DFT results

When C-site Cl at the C-core Frank partial dislocation of vacancy character in CSi in P63mc (4H polytype, Burgers vector 1/4[0001], line along ⟨11-20⟩, fault plane (0001), lowest core structure found, one defect per 12.3 Å of line) is calculated with dielectric-dependent r2SCAN hybrid on r2SCAN geometries (remark: the same calculation in r2SCAN missed its lab check in Si), the E_b to the dislocation (E_b > 0 attractive), E_F at midgap, q_core = 0, q_bulk = +3 is 3.58 eV.
When S on P's site at the In core of the 90° Shockley partial in InP in F-43m (Burgers vector 1/6⟨112⟩, line along ⟨110⟩, glide plane (111), core structure: glide set, with the double-period reconstruction, one defect per 16.7 Å of line) is calculated with r2SCAN meta-GGA (remark: this method missed its lab check in Si; includes the potential of a charged line, which depends on the cell), the E_b to the dislocation (E_b > 0 attractive), E_F − E_VBM = 0.54 eV is 0.54 eV and the E_b to the dislocation (E_b > 0 attractive), E_F − E_VBM = 1.03 eV is 0.54 eV.
When Ca_i at the core of the undissociated 60° dislocation in Si in Fd-3m (Burgers vector 1/2⟨110⟩, line along ⟨110⟩, glide plane (111), core structure: glide set, with a 5/7 ring and its core atoms paired along the line, one defect per 15.4 Å of line) is calculated with r2SCAN meta-GGA (remark: this method missed its lab check; the clean dislocation would itself be charged), the defect–dislocation binding energy for q = +2, positive for attraction is 2.92 eV.